First-principles data

## MeCp adsorbed on Rh(211)
rev-vdW-DF2 results
minimum adsorbate–surface C–Rh distance: 2.17 angstrom
maximum C-C bond length within the adsorbate: 1.50 angstrom